Computed values

Compound  Symmetry  Case  Theory  Remark  Result  measured
Al2AuAgS4  #82  -  PET-MAD-S 1.6+D3(BJ) (machine-learned potential)  -  enthalpy of formation -0.86 eV atom⁻¹  -
MgCu2SiTe4  #121  -  r2SCAN meta-GGA  -  lowest zone-center optical phonon frequency (negative if imaginary) 51.77 cm-1; κl,avg (300 K) 6.330 W/m·K; in-plane (⊥ c) lattice thermal conductivity at 300 K 6.691 W/m·K; lattice thermal conductivity κL along c at 300 K 5.609 W/m·K; direction-averaged lattice contribution to the thermal conductivity at 300 K with every element isotopically pure 6.471 W/m·K  -
GaPd2Mg2  #71  -  optB88-vdW  -  atomic volume 18.1 Å³/atom  -
TaZrC  #11  -  DFT (PBEsol)  -  lowest zone-center optical phonon frequency (negative if imaginary) 122.5 cm-1  -
CaO2 (calcium peroxide)  #63  under biaxial strain of +3% in the (001) plane  DFT (PBEsol)  -  calculated direct band gap 2.726 eV  -
Ga2AlMo3Sb3  #42  -  DFT (PBEsol)  -  DOS within ~0.4 eV of EF 0.233 states/eV per atom; polycrystalline shear modulus in the Voigt-Reuss-Hill approximation 119.8 GPa; E_Hill 285.7 GPa; frequency of the highest optical mode at Γ in the computed cell 325.9 cm-1; mixing energy relative to MoAlSb and MoGaSb in the I4mm structure 1.589 meV/atom; Poisson's ratio (Hill) 0.193  -
BNbO4  I-4  -  LDA+U  -  C33 173.1 GPa; C44 46.88 GPa; Poisson's ratio (Hill) 0.384; longitudinal acoustic velocity (polycrystalline average) 8.569 km/s; polycrystalline shear wave velocity 3.714 km/s; ΘD (elastic) 476.0 K  -
GaAl2As3  #146  -  DFT-LDA  -  atomic volume 22.4 Å³/atom  -
NaCs2AsBr6  #225  -  DFT-LDA  -  atomic volume 31.2 Å³/atom  -
PtRb2Se2  #71  -  HSE06 hybrid DFT  -  calculated band gap 2.04 eV  -
RbBrF2  #194  -  PET-MAD-S 1.6 (machine-learned potential)  -  atomic volume 27.0 Å³/atom  -
W2InCsO8  #164  under biaxial strain of -2% in the (10-10) plane  r2SCAN meta-GGA  -  static dielectric constant ε0 5.4  -
ZrTiAgIn  P4mm  -  DFT (PBEsol)  -  mass per unit volume 7.993 g/cm³; mean NN distance 2.890 angstrom; lattice parameter a 3.042 angstrom; lattice constant c 8.121 angstrom; average nearest-neighbor distance at the 12-coordinate Ag site 2.948 angstrom  -
MnSrCs2I5Br  #107  -  DFT (PBEsol)  -  magnetization M 0.50 μB/atom  -
Al2GaSb3  #119  under an applied pressure of 1 GPa  r2SCAN meta-GGA  without LO-TO splitting  maximum zone-center phonon frequency (no LO-TO splitting) 346 cm-1  -
Ag3AsO4 (silver orthoarsenate)  #218  -  HSE06 hybrid DFT  -  enthalpy of formation -0.68 eV atom⁻¹  formation enthalpy -634.3 kJ/mol (298 K)